formula	system	method	remark	result
gas-phase reaction LaCl3(NCMe) → LaCl3 + MeCN	NCMe: acetonitrile	ωB97M-V//PBE0-D3(BJ)	not checked against measurements	G(products) − G(reactants) at 700 K and 1 bar 8 kJ mol⁻¹
Al(CH3)(NH2)Cl + NH3 → Al(NH2)2Cl + CH4 TS (protolysis, gas phase)	singlet-state reaction	ωB97X-D3(BJ)	-	magnitude of ν_imag 1502 cm-1; Al–H bond length (additional bond between the reactants) 1.80 angstrom; Al-H Mayer bond order (extra bond between the reactants) 0.18; Σq_Hirshfeld (atoms of reactant 1) -0.05 e